Task: estimate the PBE result for CoNi₃Si₈ (space group Cmmm) (+2% biaxial strain in the (001) plane).
Answer: computed band-gap energy 0.00 eV

Task: estimate the rev-vdW-DF2 result for Pt₄SSeTe₆ (space group Pm).
Answer: ρ_calc 9.558 g/cm3, mean distance to the closest neighbouring atom 2.606 Å, lattice parameter a 5.733 Å, unit cell dimension b 3.933 Å, c 12.77 Å and angle between the a and c axes of the conventional cell 90.77 °

Q: What does PBEsol give for C₄GeSi₄Sn (space group P3m1) (+2% biaxial strain in the (10-10) plane)?
A: The N(E) within ~0.2 eV of EF is 0.229 states/eV per atom and the average of the two in-plane principal stresses (tension taken as positive) is 6.033 GPa.

Task: estimate the MACE-MPA-0 (machine-learned potential) result for MoN₂W (space group P3m1) (+2.25% uniaxial strain along [0001]).
Answer: average volume per atom 12.0 Å^3/atom

Q: What does LDA give for GeO₄Si (space group Pnc2)?
A: The computed smallest direct gap is 3.347 eV.

Task: estimate the r2SCAN result for SrGa2Se4 (space group Cccm).
Answer: distance from Ga to its farthest first-shell neighbor 2.452 Å

Task: estimate the PBEsol result for TiO2 (space group P42/nmc) (on the lattice of ZrO2).
Answer: lowest Γ-point phonon frequency excluding acoustic modes (imaginary reported as negative) -142.2 cm-1, mean clamped-ion dielectric constant 8.855 and polarization-averaged long-wavelength refractive index 2.976
In the lab, unstrained TiO2 (phase not stated) shows a refractive index of 2.7. In the lab, unstrained TiO2 (rutile, P42/mnm) shows an electronic permittivity of 7.33 (low temperature).

Task: estimate the GW (G₀W₀@PBE) result for C₂GeTi (space group P6₃mc) (+1.6% biaxial strain in the (0001) plane).
Answer: computed smallest direct gap 1.714 eV

Task: estimate the PBE result for Ba₃Te₇Zr₂ (space group I4/mmm) (remark: doubtful).
Answer: N(E) within ~0.4 eV of EF 0.211 states/eV per atom

Task: estimate the PBE result for Bi₂S₂SnTe₂ (space group I4̄m2).
Answer: average volume per atom 30.4 Å^3/atom

Task: estimate the PBE result for SnSi4Ge5 (space group I-4m2) (+1.5% biaxial strain in the (001) plane) (remark: doubtful: the gap is so narrow that the bands may be inverted).
Answer: electron band mass 0.17 m0

Task: estimate the PBE result for ScAgC2 (space group P4/nmm).
Answer: heat of formation 0.15 eV atom⁻¹

Task: estimate the rVV10 result for MnO₄Ti (space group Cmmm) (remark: doubtful: the gap is so narrow that the bands may be crossed or inverted).
Answer: computed band-gap energy 0.12 eV

Task: estimate the HSE06 result for an isolated sheet of BiInSeTe₂ (remark: doubtful).
Answer: ionization energy 5.45 eV

Task: estimate the PBEsol result for Bi₂CaMg₂ (space group P3̄m1) (+0.5% biaxial strain in the (0001) plane).
Answer: lattice strain Δd/d0 of the (0001) planes -0.341 %

Task: estimate the PBEsol result for InGaS3 (space group C2/m) (remark: doubtful: the gap is so narrow that the bands may be inverted).
Answer: electron band mass 0.08 m0

Q: What does PBE give for MgZnO2 (space group P3m1) (P3m1 order with 33% unlike pairs)?
A: The average volume per atom is 12.4 Å^3/atom.

Task: estimate the PBE result for GaIn₃Se₂Te₂ (space group F222).
Answer: distance from In to its farthest first-shell neighbor 3.548 Å

Task: estimate the PBE result for CoInRuTa (space group P4mm) (on the lattice of TaRuCoAl).
Answer: mean distance to the closest neighbouring atom 2.599 Å and average nearest-neighbor distance at the 14-coordinate In site 2.835 Å

Task: estimate the PBEsol result for BaSrZr2O6 (space group Pmm2) (+3% uniaxial strain along [001], other dimensions held) (remark: doubtful).
Answer: direction-averaged hole mass mh (harmonic mean) 2.333 m0

Q: What does PBE+D3(BJ) give for IK₃S (space group R3)?
A: The average volume per atom is 41.2 Å^3/atom.

Task: estimate the MACE-MPA-0 (machine-learned potential) result for Co₃Mn₅ (space group Im3̄m).
Answer: heat of formation -0.02 eV atom⁻¹

Task: estimate the PBE result for C₂NbV (space group P6̄m2) (on the lattice of TaNbC2).
Answer: N(E) within ~0.2 eV of EF 0.680 states/eV per atom and ⟨vF⟩ 3.789 10⁵ m/s

Task: estimate the PBE result for Sc6Co7Tl16 (space group I4/mmm).
Answer: largest atomic spin magnetic moment 1.510 μ_B